Computed values

Within MACE-MPA-0+D3(BJ) (machine-learned potential), TiSi3O8 (C2, monoclinic) is found to have a volume per atom of 16.1 Å³ per atom.
Within r2SCAN+rVV10, YPb2TaO6 (Amm2) (+4.5% uniaxial strain along [010]) is found to have an electron band mass of 0.44 m_e.